Crystal, Space group, Method, Result
Cm2WN4, "Fddd, orthorhombic", r2SCAN, per-atom curium 6d orbital population (occupied states) 1.4; centre of the filled Cm 6d band with respect to the valence band maximum -2.75 eV; per-atom curium 5f orbital population (occupied states) 7.1; centre of the filled Cm 5f band with respect to the valence band maximum -1.77 eV; W 5d orbital occupancy per atom 3.5; mean energy of the filled tungsten 5d states measured from the valence band edge -3.77 eV
BaZnGa2Si, "Imm2, orthorhombic", r2SCAN, shear modulus μ 41.9 GPa; E-modulus 102 GPa; transverse contraction ratio 0.22; ρ 5.74 g/cm^3; incompressibility K 59.8 GPa; universal elastic anisotropy index 0.26
V6FeIr, "Amm2, orthorhombic", r2SCAN, Bader partial charge averaged over V sites 0.51 e; Bader partial charge averaged over Fe sites -0.86 e; Bader partial charge averaged over Ir sites -2.22 e
Li2MnSnO4, "I-4m2, tetragonal", HSE06, theoretical band-gap energy 2.03 eV
Ag3AuIn2, "Cmmm, orthorhombic", r2SCAN, "plasma frequency 8.21 eV; rms band velocity at the Fermi level 12.9 ×10⁵ m/s; product of resistivity and mean free path 9.73 ×10⁻¹⁶ Ω m²; ħω_p,min 7.85 eV; max. plasma freq. 8.60 eV; best-axis ρλ 9.08 ×10⁻¹⁶ Ω m²"
Zr2IrZn, P21/m, r2SCAN, "plasma frequency 2.84 eV; rms band velocity at the Fermi level 3.66 ×10⁵ m/s; product of resistivity and mean free path 23.8 ×10⁻¹⁶ Ω m²; ħω_p,min 2.33 eV; max. plasma freq. 3.15 eV; best-axis ρλ 19.4 ×10⁻¹⁶ Ω m²"
Ca2CdSnBr8, "P2/m, monoclinic", r2SCAN+rVV10, atomic volume 31.8 Å³/atom
La2Pd3CuGe4, "P-4m2, tetragonal", r2SCAN, ⟨V_Bader⟩(La) 21.6 Å^3; ⟨V_Bader⟩(Pd) 20.2 Å^3; ⟨V_Bader⟩(Cu) 15.2 Å^3; ⟨V_Bader⟩(Ge) 18.3 Å^3